Computed values

h-boron nitride, Zn interstitial ($\mathrm{Zn_{i}}$) by HSE06 (remark: a lower state may be missing; this method missed its lab check on levels) -> free-to-bound emission linewidth at 300 K (hole capture in charge state 0) 0.56 eV